DFT results

At the HSE06 on r2SCAN geometries level, a Zn atom (neighbours O at 1.94, 1.96, 1.97 and 2.13 Å; nearest metal Zn at 2.87 Å; 2.11 Å from the defect) at an O vacancy (charge +2; the missing O was bonded to 1 In and 3 Zn; nearest metals Zn at 2.0 Å, Zn at 2.1 Å, In at 2.3 Å, Zn at 2.6 Å and In at 3.2 Å) in a-InGaZnO4 (remark: such values missed their lab check; a learned potential made the glass) shows a C_Q(⁶⁷Zn) of 23.6 MHz and an EFG asymmetry parameter η of 0.85.